First-principles data

B1 OZn, neutral O vacancy, 32-atom cell by HSE06@PBE -> theoretical largest gap near EF 2.182 eV, theoretical HOMO-LUMO energy gap ΔEHL 2.182 eV [lab value: undoped OZn (hexagonal): band gap 3.3 eV (4 K, direct)]
NaCl-type InTe, (001) surface plane, 18.5 Å film by DFT (PBE) (remark: doubtful: it includes the strain energy of another functional's geometry) -> E_surf 0.11 J m-2